With r²SCAN+U, we obtain for ZnCoGe2O6 in P-1, #2 a logarithmic volume derivative of the magnetic moment of 0.02 and a bulk modulus B of 94.1 GPa.
Calculations on Sr2ZnZrS5 in Cmc2_1, #36 with r2SCAN yield an electron effective mass along [100] of 0.26 m_0, an electron effective mass along c of 1.1 m_0 and an electron effective mass along the b axis of 11 m_0.
With r²SCAN shifted to the HSE06 gap, we obtain for Ag2MnGeS4 in I-4, #82 an ordinary index no at 589 nm (E ⊥ c) of 2.70 and a refractive index for 589 nm light polarised parallel to the c-axis of 2.68.
Calculations on CaHAt2 in P-1, #2 with HSE06 yield a theoretical Eg (direct) of 4.41 eV, a theoretical electronic band gap Eg with SOC included of 3.42 eV and a theoretical SOC-corrected minimum direct gap of 3.42 eV.